Simulation summary

Compound	Symmetry	System	Method	Remark	Atomic volume [Å³ per atom]
MnFe2Co2	Fmmm	+2.25% biaxial strain in the (001) plane	MEAM (force field)	doubtful: it relaxed to a cell whose proportions differ from the given one's by over 8%	11.8
KYHf2O6	Amm2	-	MACE-MPA-0 (machine-learned potential)	-	14.0